DFT results

Formula  Symmetry  System  Theory  Remark  Configurational energy (Fmm2 ordering taken as zero) [meV per atom]
Cu<sub>2</sub>HgSnS<sub>2</sub>Se<sub>2</sub>  C2, No. 5  -  PET-OMat-S (machine-learned potential)  -  2.249
In2Ga2Te3S  Cmcm  -  vdW-DF2  doubtful: it includes the strain energy of another functional's geometry  -1.915
PbHg<sub>3</sub>S<sub>2</sub>Se<sub>2</sub>  Pmm2, No. 25  Aem2 ordering  PET-OMAD-S (machine-learned potential)  -  -3.036
Cs2RbTaS2Se2  Ccc2  -  HSE06  -  -7.731
Li<sub>2</sub>CdGeSe<sub>2</sub>Te<sub>2</sub>  C2, No. 5  -  HSE12s  doubtful: it includes the strain energy of another functional's geometry  -9.934
Cu<sub>2</sub>HgSiSe<sub>2</sub>Te<sub>2</sub>  Aem2, No. 39  -  PBEsol+D3  doubtful: it includes the strain energy of another functional's geometry  28.50
Zr<sub>4</sub>N<sub>4</sub>BrClI<sub>2</sub>  Ama2, No. 40  -  HSE06+D3  -  -2.730
Mn<sub>3</sub>Al<sub>3</sub>SiGe<sub>2</sub>  Amm2, No. 38  -  PBEsol0  doubtful: it includes the strain energy of another functional's geometry  0.161